First-principles data

| compound | space group | system | method | remark | result |
|---|---|---|---|---|---|
| monoclinic Sc2Te3 | No. 15 | - | DFT (r2SCAN) | - | E_form -1.4 eV atom⁻¹ |
| CaAgSCl | R-3m | on the lattice of CaAgSeCl | rVV10 | without LO-TO splitting | highest Γ-point phonon frequency 266 cm-1 |
| SnPb5SiC | I-4 | - | PET-OMat-S (machine-learned potential) | - | volume per atom 32 Å³ per atom |
| Ti2MoCN2 | I4/mmm | - | PET-OMAD-S (machine-learned potential) | - | polycrystalline shear modulus in the Voigt-Reuss-Hill approximation 155.1 GPa; VRH Young's modulus 388.7 GPa; elastic modulus C11 492.2 GPa; elastic modulus C12 238.1 GPa; elastic modulus C13 102.7 GPa; elastic modulus C33 501.3 GPa |
| trigonal MgZnO2 | No. 164 | +0.5% uniaxial strain along [0001] | rigid-ion Morse (force field) | - | volume per atom 9 Å³ per atom |
| Ba6NaCd2In3 | Immm | +2% biaxial strain in the (010) plane | DFT (r2SCAN) | without LO-TO splitting | highest Γ-point phonon frequency 121 cm-1 |
| B4AsN3 | P-43m | - | RPA@r2SCAN | - | energy relative to the composition-weighted average of BN and BAs in their F-43m forms 719.4 meV per atom |
| rhombohedral Mg3Zr2 | No. 166 | +1% biaxial strain in the (0001) plane | DFT (PBEsol) | - | theoretical band gap 0.0 eV |
| tetragonal Ba2In | No. 140 | - | PET-MAD-S 1.6 (machine-learned potential) | - | softest optical mode frequency at q = 0 (negative if unstable) -58.62 cm-1 |
| orthorhombic La2Au | No. 71 | - | BEEF-vdW | - | DOS near EF (about ±0.4 eV) 1.653 states/eV per atom |
| orthorhombic Nb | No. 70 | -0.75% biaxial strain in the (010) plane | DFT (PBEsol) | without LO-TO splitting | highest Γ-point phonon frequency 233 cm-1 |
| monoclinic Tl3In2Cl2Br3 | No. 8 | - | optB88-vdW | - | theoretical band gap 1.8 eV |